## silver mercury aluminum telluride AgHgAlTe3 in Cm
r2SCAN0 results
calculated band gap: 1.77 eV

## Cd2Zn2Se3Te in C2
HSE06 hybrid DFT results
formation energy: -0.75 eV per atom